First-principles data

α-cristobalite SiO2(101) with 2.4 trimethylsilyl-capped oxygen atoms and 2.4 OH groups per nm², band of the umbrella of CH3 bonded to Si (5 modes per cell) at the reacting site after the step O-H* + SiMe3(NMe2) → O-SiMe3* + HNMe2, cell area 1.6 nm² by r2SCAN+rVV10 (remark: such values missed their lab check in r2SCAN+rVV10; one of several forms of this termination; the product may have lower forms) => harmonic vibrational frequency (intensity-weighted average) 1262 cm^-1, harmonic wavenumber after deuteration (H → D) 1004 cm^-1
the reaction 2 Ni(iPr-dad)2(g) + 3 [Al(CH3)2Cl]2(g) → Ni2Al3(s) + 3/2 AlCl3(g) + 3/2 AlCl(g) + 12 CH3CCH(g) + 8 HCN(g) + 22 H2(g), iPr-dad: 1,4-diisopropyl-1,4-diazabutadiene by rev-vdW-DF2 (remark: this method missed its lab check, putting depositions too far uphill) => electronic contribution to the reaction energy 48.13 eV, free energy of reaction, ΔG_r, at 200 °C and a partial pressure of 1 bar for each gas 14.71 eV, free energy of reaction, ΔG_r, at 300 °C and a partial pressure of 1 bar for each gas 8.99 eV, free energy of reaction, ΔG_r, at 400 °C and a partial pressure of 1 bar for each gas 3.25 eV
clean Ge(100)-p(2×2) surface with asymmetric dimers, C atom (bonded to 3 H and N; one of 8 alike) of intact adsorbed Ti(NMe2)4, areal coverage of 0.78 per square nanometer by HSE06 ΔSCF on r2SCAN+rVV10 geometries (remark: not checked against measurements) => ΔBE(C 1s) referenced to C with 3 H neighbors and one N neighbor in gaseous Ti(NMe2)4, 8-atom average -0.11 eV
Cu2O (space group Pn-3m), N on O's site next to Zn on Cu's site, charge 0, atom: Cu with 1 N at 1.82 Å and 1 O at 1.86 Å, 1.8 Å from the defect by r2SCAN => Cu Bader charge q (ground state) 0.50 e, change in Cu Bader charge relative to the perfect crystal -0.05 e
hydroxylated hexagonal La2O3(0001) (10.0 OH nm⁻²), reaction O-Zr(NEtMe)3* + H2O → O-Zr(NEtMe)2(OH)* + HNEtMe (co-reactant's ligand exchange; following O-H* + Zr(NEtMe)4 → O-Zr(NEtMe)3* + HNEtMe; the grafted Zr is bonded to one O and one OH of the surface), 1.20 nm² surface cell by rev-vdW-DF2//r2SCAN+rVV10 (remark: r2SCAN+rVV10 missed its lab check on barriers; a higher saddle may lie on the way; the barrier may be largely the molecule's release from another site; the saddle covers only a later part of the step) => E_a from the adsorbed state 0.23 eV, transition-state energy relative to the separated reactants -0.54 eV, energetic span δE, max(E_j − E_i) with state j after state i, desorption included 1.08 eV
wurtzite AlN (space group P63mc), Ca on Al's site next to a vacancy of N, charge +1, spin 1/2, about Cs symmetry, nucleus: Al with 4 N at 1.85 to 1.91 Å, 2.94 Å from the atom with the most spin, mean of 2 alike by PBEsol on HSE06 geometries => ²⁷Al quadrupolar coupling constant -3.84 MHz, net spin within the atom's Voronoi cell 0.004 electrons
reaction Cu(Me-amd)* → Cu* + Me-amd* on Al/Cu-terminated η2-CuAl(001) (axes b < c < a), Me-amd: N,N'-dimethylacetamidinate by r2SCAN+rVV10//rev-vdW-DF2 (remark: this method puts whole depositions too far uphill) => reaction energy for separately adsorbed reactants and products -0.12 eV
HfO2 (space group Pca21), La on Hf's site next to Si on Hf's site, charge 0, spin 1/2, about C1 symmetry, nucleus: Hf with 7 O at 2.05 to 2.31 Å, 2.16 Å from the atom with the most spin by DD-PBE0 on HSE06 geometries (remark: a lower, rearranged state exists; the electron may be partly the host's own; the isotropic part lacks core polarization) => isotropic hyperfine coupling constant of ¹⁷⁷Hf -3.89 MHz, ¹⁷⁷Hf anisotropic hyperfine parameter b (A∥ = a + 2b) 2.13 MHz
bare Ta(110), surface Ta atom (bonded to 10 Ta, and to O of the adsorbate; level with the adsorbate-free surface's top heavy atom; one of 2 alike) beside intact adsorbed HCOOH, coverage 0.81 per nm² by r2SCAN on r2SCAN+rVV10 geometries => ground-state q_Bader(Ta) 0.24 e, Bader charge of Ta with the core hole (hole charge included) -0.45 e
P vacancy near the pseudomorphic In0.5Ga0.5P/GaAs(001) interface, at a depth of 6.3 Å in the In0.5Ga0.5P from interface 1, with 2 Ga + 2 In as nearest neighbors by TASK (remark: one site in one model; includes a wider rearrangement of the stack; the same calculation in HSE06 missed its lab check) => effective correlation energy U (negative for negative-U behavior), charge state -2 0.02 eV
rutile TiO2 (space group P42/mnm), Au on Ti's site, net spin 1 μB at charge -2 and 0 μB at charge -3, in a metastable form at charge -2 by HISS (remark: depends on the cell's size; the host also self-traps holes; a lower state was found; such barriers missed their lab check, and real ones can be far lower) => Marcus-theory energy barrier to hole capture, initial charge -3 1.80 eV
non-crystalline In–Ga–Zn oxide with [In]:[Ga]:[Zn] = 1:3:6, in the absence of defects by r2SCAN ΔSCF (remark: such values missed their lab check; a learned potential made the glass) => highest value over 8 quenched samples of the change in the mean O 1s less In 3d binding-energy difference relative to crystalline In2O3 0.39 eV, 1σ variation of the shift in mean ΔBE(O 1s − In 3d) across 8 quenched models 0.11 eV, average over 8 quenched samples of the change in the mean O 1s less Zn 2p binding-energy difference relative to crystalline ZnO -0.26 eV, lowest shift among 8 quenched samples in the mean O 1s minus Zn 2p binding-energy difference, referenced to crystalline ZnO -0.32 eV, highest value over 8 quenched samples of the change in the mean O 1s less Zn 2p binding-energy difference relative to crystalline ZnO -0.22 eV, 1σ variation of the shift in mean ΔBE(O 1s − Zn 2p) across 8 quenched models 0.03 eV
SiHCl3(a) → SiHCl2(a) + Cl(a) on Si-terminated TaSi2(10-12) predosed to a coverage of 15.7 F atoms/nm², surface cell area 1.53 nm² by harmonic transition-state theory on rev-vdW-DF2 (remark: this method missed its lab check on clean surfaces' barriers; the surface itself rearranges; the layer rearranges into a lower form than its reference; the layer has a lower arrangement that the search missed; counts from the reactant's rearranged layer; the top may be too high, as its layer is in a higher form than the reactant's; the search may have missed a lower arrangement of the layer; may include a further rebuilding of the surface; further bonds break past the saddle) => lg(k_fwd/s⁻¹) at 200 °C -16.1, lg(k_fwd/s⁻¹) at 300 °C -11.2, lg(k_fwd/s⁻¹) at 400 °C -7.7
reaction Mo(C6H6)2(g) + 8/3 SiH3Cl(g) → MoSi2(s) + 2 C6H6(g) + 2/3 SiCl4(g) + 4 H2(g) by r2SCAN+rVV10//rev-vdW-DF2 (remark: this method missed its lab check, putting depositions too far uphill) => electronic contribution to the reaction energy -3.41 eV, free energy of reaction, ΔG_r, at 200 °C and a partial pressure of 1 bar for each gas -5.01 eV, free energy of reaction, ΔG_r, at 300 °C and a partial pressure of 1 bar for each gas -5.32 eV, free energy of reaction, ΔG_r, at 400 °C and a partial pressure of 1 bar for each gas -5.63 eV
bare RuAl(110), ordered monolayer of the sulfonic acid C10H5F17O3S (R-SO3H → RSO3* + ½ H2, R = 1H,1H,2H,2H-perfluorodecyl), 2.28 molecules per nm², 2 per cell by BEEF-vdW on rev-vdW-DF2 geometries (remark: not checked against measurements; r2SCAN+rVV10's magnetism here may be an artefact) => SAM formation energy per molecule vs the unfunctionalized surface and gas-phase precursor (negative if exothermic) -2.06 eV, work function of the unfunctionalized surface 4.92 eV
diamond cubic Si (space group Fd-3m), Au on Si's site next to interstitial Cr, charge -1, spin 2, about Cs symmetry, nucleus: Si with 4 Si at 2.36 Å, 6.08 Å from the atom with the most spin, mean of 2 alike by r2SCAN on HSE06 geometries (remark: sensitive to the k-mesh; the isotropic part lacks core polarization) => Si-29 contact hyperfine constant 4.84 MHz, anisotropic part b of the silicon-29 hyperfine interaction (where A∥ = a + 2b) 0.67 MHz
gas-phase dissociative ionization e⁻ + Pt(CO)2(PMe3) → Pt(CO)(PMe3)⁺ + CO + 2 e⁻ by B2GP-PLYP-D3(BJ)//ωB97X-D3(BJ) (remark: not checked against measurements) => thermodynamic threshold energy at 0 K 8.63 eV
In diffusion along the Σ7 (21-30)[0001] symmetric tilt grain boundary in hcp Ru by RPBE (remark: the same calculation in r2SCAN missed its lab check) => solute segregation energy from the preferred site in bulk ruthenium (negative for binding) -1.74 eV
SnO2 (P42/mnm) with Pb on 2.08% of the Sn sites (5.7×10²⁰ cm⁻³), periodic array of neutral dopants, at the undoped r2SCAN lattice, no spin-orbit coupling by r2SCAN (remark: not checked against measurements) => electron–dopant scattering potential (rms matrix element × cell volume) for states 0.57 Å⁻¹ apart and 1.07 eV from the band edge 170 eV Å³
a-In-Ga-O (cation ratio In:Ga = 1:5), Ga atom (bonded to 5 O; 3.76 Å from the defect) at interstitial H (charge +1; as a hydroxyl; nearest metals Ga at 2.3 Å, In at 2.6 Å, Ga at 2.7 Å, In at 2.9 Å and In at 2.9 Å) by LAK on r2SCAN geometries (remark: such values missed their lab check; a learned potential made the glass) => ⁷¹Ga quadrupolar coupling constant C_Q 21.9 MHz
N out-diffusion at the Si/Ti-terminated TiSi(210) surface, axes b < c < a, 1.0 N atoms/nm², from its most stable site 2.15 to 4.3 Å deep to that up to 2.15 Å deep by r2SCAN+rVV10 + harmonic transition-state theory on rescaled rev-vdW-DF2 geometries and vibrations (remark: not checked against measurements) => log₁₀[k(200 °C)/s⁻¹] 4.3, log₁₀[k(300 °C)/s⁻¹] 5.8, log₁₀[k(400 °C)/s⁻¹] 6.8
gaseous WCl2, name: tungsten dichloride by binary-encounter-Bethe (BEB) theory on G0W0 levels//ωB97X-D3(BJ) (remark: not checked against measurements; a ground state's spin is unsure) => electron-impact total ionization cross section (TICS) at 10 eV 0.297 Å², electron-impact total ionization cross section (TICS) at 12 eV 0.909 Å², electron-impact total ionization cross section (TICS) at 15 eV 2.96 Å², electron-impact total ionization cross section (TICS) at 20 eV 6.21 Å², electron-impact total ionization cross section (TICS) at 30 eV 10.0 Å², electron-impact total ionization cross section (TICS) at 50 eV 12.6 Å²
α-Al2O3 (space group R-3c), C on O's site next to Ge on Al's site, charge +1, spin 1, about C1 symmetry, nucleus: Al with 5 O at 1.82 to 2.04 Å and 1 C at 2.11 Å, 2.11 Å from the atom with the most spin by r2SCAN on HSE06 geometries (remark: the isotropic part lacks core polarization) => isotropic component of the aluminum-27 hyperfine interaction 14.4 MHz, ²⁷Al anisotropic hyperfine constant b (A∥ = a + 2b) 4.06 MHz
GaN, pair made of a Ca-for-Ga substitution and a Ca-for-Ga substitution (Ca_Ga–Ca_Ga), charge -1, spin 1/2, about Cs symmetry, nucleus: Ga with 4 N at 1.94 to 1.96 Å, 3.36 Å from the atom with the most spin by PBEsol on HSE06 geometries => ⁶⁹Ga quadrupolar coupling constant C_Q 3.67 MHz, net spin within the atom's Voronoi cell -0.001 electrons
gas-phase protolysis Rh(C2H4)2Cp + CH3SH → Rh(C2H4)2(CH3S) + CpH by ωB97M-V//ωB97X-D3(BJ) (remark: this method missed its lab check on activation energies; the saddle lies below the separated products; part of the path wasn't followed, so the barrier may be higher) => activation enthalpy at 298 K relative to the separated reactants on the singlet surface 109.6 kJ mol⁻¹
N2H4(ads) → NH2NH(ads) + H(ads) on Mo(110) at an I precoverage of 6.2 nm⁻², surface cell area 1.12 nm² by RPBE//rev-vdW-DF2 (remark: not checked against measurements) => reaction energy for separately adsorbed reactants and products -0.84 eV
wurtzite AlN(0001) capacitor with short-circuited Cr(111) electrodes, 8 cation layers, mismatch taken up by straining the bcc Cr, abrupt interfaces, no domain walls by RPBE on r2SCAN+rVV10 geometries (remark: the same calculation in HSE06 missed its lab check; an electrode reconstructed) => n-type Schottky barrier with polarisation pointing away from the interface 1.85 eV, E_C − E_F at the interface that the polarisation points towards 2.26 eV, E_F − E_V at the interface that the polarisation points away from 2.50 eV, hole barrier Φ_h at the interface with positive bound polarization charge 2.09 eV
a-In-Ga-O (cation ratio In:Ga = 2:1), O atom (bonded to 3 In; 2.76 Å from the defect) (the lower in shift of 2 such) at an O vacancy holding one H (charge +1; as H on metal; the missing O was bonded to 2 In and 1 Ga; nearest metals Ga at 1.9 Å, In at 2.1 Å, In at 2.2 Å, In at 3.4 Å and In at 3.6 Å) by r2SCAN (remark: not checked against measurements; a learned potential made the glass; without the cell's charged background, about 0.2 eV higher per unit of positive charge; with the core hole its sign may differ) => initial-state O 1s core-level binding energy shift relative to the O average in the defect-free film -0.11 eV, defect-induced initial-state shift in the O 1s binding energy of the same atom 0.16 eV
adsorbate-free Ni(111) surface, ordered monolayer of the thiol C12H26S (R-SH → RS* + ½ H2, R = dodecyl) by rev-vdW-DF2 (remark: not checked against measurements; a small difference, which magnifies errors) => differential reaction energy per molecule from 3.85 to 4.81 molecules/nm² (negative = favorable) -2.5 eV
amorphous Ga-Zn oxide (Ga:Zn = 1:1), O atom (bonded to 2 Ga and 2 Zn at 1.85 to 2.25 Å), defect-free, quenched sample 4 by HSE06 on r2SCAN geometries (remark: such values missed their lab check; a learned potential made the glass) => electric quadrupole coupling constant C_Q of the O-17 nucleus -3.66 MHz
non-crystalline In–Ga–Zn oxide with [In]:[Ga]:[Zn] = 3:2:1, O atom (neighbours In at 2.03 Å (which has 4 O), Ga at 2.12 Å (4 O), In at 2.15 Å (6 O), In at 2.28 Å (5 O); 2.33 Å from the defect) at an O vacancy holding one H (charge +1; as H on metal; the missing O was bonded to 1 In, 1 Ga and 1 Zn; nearest metals Ga at 1.8 Å, Zn at 1.9 Å, In at 2.3 Å, Ga at 3.2 Å and Ga at 3.5 Å) by r2SCAN (remark: not checked against measurements; a learned potential made the glass; without the cell's charged background, about 0.2 eV higher per unit of positive charge; with the core hole its sign may differ) => initial-state O 1s core-level binding energy shift relative to the O average in the defect-free film 0.74 eV, defect-induced initial-state shift in the O 1s binding energy of the same atom 1.07 eV
CCOH* → CCO* + H* on Ir(100) by r2SCAN+rVV10//rev-vdW-DF2 (remark: the same calculation in rev-vdW-DF2 missed its lab check) => forward barrier E_a,fwd, referenced to the adsorbed reactant 1.17 eV